Calculated properties

HfVSe4 (C2/m, monoclinic)
functional: PBE+D3(BJ)
lattice constant a: 13.42 Å
lattice constant b: 3.534 Å
lattice constant c: 6.140 Å
density: 6.977 g/cm³
mean distance to the nearest neighbour: 2.551 Å
β of the conventional cell: 116.9 °

Ag2CuAl2 (Immm), (001) surface, 13.6 Å film
functional: AM05
work function: 4.0 eV